DFT results

Within ωB97X-D3(BJ), the transition state of the gas-phase reaction Hf(MeCp)2(CH3)2 + SiH3OH → Hf(OSiH3)(MeCp)2(CH3) + CH4 (singlet path; second reactant: a molecular model of a lone silanol, in its smallest model; surface modeled: silica) is found to have a Hf-C distance (breaking bond) of 2.52 Å, a Hf-C Mayer bond order (breaking bond) of 0.73, a H-O distance (breaking bond) of 1.05 Å, a H-O Mayer bond order (breaking bond) of 0.60, a Hf-O distance (forming bond) of 2.30 Å and a Hf-O Mayer bond order (forming bond) of 0.40.
Within r2SCAN + defect scattering theory, off-center substitutional Cl at the Hf site in HfAl in Cmcm (remark: not checked against measurements) is found to have a residual resistivity in the dilute limit (averaged over directions) of 37.9 μΩ cm per at.%, a residual resistivity in the dilute limit (along a) of 17.2 μΩ cm per at.%, a residual resistivity in the dilute limit (along b) of 54.4 μΩ cm per at.% and a residual resistivity in the dilute limit (along c) of 42.2 μΩ cm per at.%.
the reaction RuO(Cp)* → RuO* + (Cp)* on Ru(10-15) was studied in RPBE//rev-vdW-DF2 (remark: the barrier may be too low, as DFT didn't follow the whole path), where its activation barrier from the adsorbed reactant equals 0.40 eV.
solid Pt(C9H5F5NO)2 (C9H5F5NO has SMILES [O-]C(=Cc1ccccn1)C(F)(F)C(F)(F)F) (molecular crystal, space group P21/c, 2 formula units per primitive cell, hypothetical packing copied from the Pd analogue) was studied in rev-vdW-DF2, where its density equals 2.382 g/cm³ and its lattice constant along the unique axis equals 6.014 Å.